Computed values

Q: What does r2SCAN+rVV10 give for RuCp2 adsorbed on α-cristobalite SiO2(101) with 4.9 single silanols per nm² (coverage 0.61 per nm², intact)?
A: The net Bader charge on the adsorbate is 0.06 e and the vacuum level shift on adsorption is -0.46 eV.